Mg3NiO4 (space group Pm-3m, no. 221); r2SCAN+U; mean atomic volume 9.3 Å3/atom
NaAlBiSb3 (space group Pnma); r2SCAN+rVV10; mean atomic volume 30.9 Å3/atom